Within r2SCAN with semicore states, an O atom (bonded to 1 In, 1 Ga and 1 Zn at 1.82 to 2.16 Å) in amorphous InGaZnO4 with a low mass density of 5.53 g cm⁻³ (undefected host, quenched structure no. 7) (remark: such values missed their lab check; a learned potential made the glass) is found to have a quadrupole coupling C_Q of ¹⁷O of 5.38 MHz.